A-type Sc₂O₃(0001) surface, 5.5 Å film; DFT (PBE); electron affinity (EA): 3.1 eV
1T-HfSe₂, arsenic substituting for selenium, 1 in 18; r²SCAN+D3(BJ) (remark: doubtful); substitutional energy: 2.2 eV
SnSi9 (space group Cm), neutral Si vacancy (site 3 of 9), 30-atom cell, Sn-rich; DFT (PBE); defect formation enthalpy ΔH_f: 2.0 eV
CaZn₂Cu₃ (space group Cmmm); DFT (PBEsol) (remark: doubtful); CaZn₅–CaCu₅ mixing energy (P6/mmm endmembers as reference): -30.76 meV atom⁻¹
Sn2Sc2Te5 (space group Cm); DFT (PBE); harmonic mean of the directional hole effective masses: 0.209 m_e; isotropic shear modulus μ (Hill approximation): 21.48 GPa; E_Hill: 53.41 GPa; largest normal-mode wavenumber at the simulation cell's Brillouin-zone center: 204.0 1/cm; Poisson's ratio from the Hill-averaged bulk and shear moduli: 0.243; longitudinal wave velocity of the polycrystalline aggregate: 3.383 km s⁻¹
Sn₃Se₂Te(100) surface (space group Immm), 8.7 Å film; DFT (PBEsol); VBM depth below vacuum: 4.3 eV
β-Sn₃N₄; DFT (PBE) (remark: doubtful); c44: 33.79 GPa; Poisson's ratio from the Hill-averaged bulk and shear moduli: 0.351; H_V (empirical estimate): 5.217 GPa; longitudinal wave velocity of the polycrystalline aggregate: 5.119 km s⁻¹; transverse wave speed c_T in a polycrystalline solid: 2.454 km s⁻¹; θ_D from the mean sound velocity: 319.2 K [measured: Sn3N4 (γ, spinel, Fd-3m): Vickers hardness 11 GPa]
LiCuS₂(100) surface (space group Pnnm), 11.7 Å film; PBE+D3(BJ); calculated energy gap: 0.6 eV
Fe₂CoPd(110) surface (space group P4/mmm), 5.8 Å film; DFT (PBE) (remark: doubtful: differences from other cells or methods may come from unequal k-meshes, smearings or other settings); maximum site-projected spin moment: 3.007 Bohr magnetons
In₃GaSe₄, 2D form; DFT (PBEsol) (remark: doubtful); VBM depth below vacuum: 6.0 eV
NbS₂Cl₂ (space group C2/m), 2D form, 1 layer; PBE+D3(BJ); ΔE_f: -1.1 eV atom⁻¹
CdHgZn₂S₄ (space group P3m1), antimony substituting for zinc (site 2 of 2), 1 in 8; DFT (r2SCAN); lattice constant a: 4.031 Å; c-axis lattice parameter: 13.22 Å; ⟨d_NN⟩ (dopant site, 4-fold coordination): 2.711 Å; change in cell volume per atom: 3.414 %
W₄MoC₅ (space group Cm); DFT (r2SCAN); density of states N(E) averaged over approximately E_F ± 0.4 eV: 0.159 states/eV per atom
InCu₇O₄ (space group C2/m), fluorine substituting for oxygen (3-fold site), 1 in 8; revTPSS (remark: doubtful: it includes the strain energy of another functional's geometry); substitutional energy: -0.1 eV
chalcopyrite AgAlSe₂, zinc substituting for aluminum, 1 in 8; MACE-MPA-0 (machine-learned potential); substitutional energy: 0.8 eV
VNbS₄, 2D form; DFT (PBEsol); calculated energy gap: 0.0 eV